DFT results

Q: What does r²SCAN+rVV10 give for the (11-22) surface of ZrTi2 in P6/mmm?
A: The electron work function is 3.88 eV.

Task: estimate the r²SCAN+rVV10 result for the (131) face of CuHf4Rh in #65.
Answer: electron work function 4.21 eV

Task: estimate the r²SCAN+D4 result for the (001) surface of Ta5Se2 in I4/mmm.
Answer: electron work function 3.84 eV

Q: What does r²SCAN+rVV10 give for the (103) face of Mo2Ta in #139?
A: The electron work function is 4.66 eV.

Task: estimate the r2SCAN result for the (101) surface of marcasite-type RuSb2 in Pnnm.
Answer: electron work function 4.68 eV

Q: What does r2SCAN give for the (310) face of GaHf2In4 in #127?
A: The electron work function is 4.08 eV.

Task: estimate the r²SCAN+rVV10 result for the (10-10) surface of NdDy3 in P63/mmc.
Answer: electron work function 3.29 eV

Q: What does r2SCAN give for the (01-18) face of Al3MnNi4 in #166?
A: The electron work function is 4.77 eV.

Task: estimate the r2SCAN result for the (201) face of Ba3Cu4Sb4 in #12.
Answer: electron work function 2.85 eV

Task: estimate the r²SCAN+rVV10 result for the (11-1) face of Br6Cu2Mo in #12.
Answer: electron work function 6.02 eV

Q: What does r2SCAN give for the (101) face of Pd2ScSn2 in #59?
A: The electron work function is 4.40 eV.

Q: What does PBEsol give for the (100) surface of PrNiSi2 in Cmcm (no spin)?
A: The electron work function is 3.93 eV.

Q: What does r2SCAN give for the (100) face of AlGa3Zr3 in #12?
A: The electron work function is 3.79 eV.

Q: What does r2SCAN give for the (10-12) face of Nb5S8 in #194?
A: The electron work function is 4.62 eV.

Task: estimate the r2SCAN result for the (203) face of Ag4In3Li2 in #12.
Answer: electron work function 3.98 eV

Task: estimate the r2SCAN result for the (100) face of Ga2ScZr2 in #127.
Answer: electron work function 3.67 eV